First-principles data

CF3* → CF2* + F* on Ru(0001) by rev-vdW-DF2 (remark: not checked against measurements) -> reaction energy relative to isolated adsorbed species, without coadsorbate interactions -0.55 eV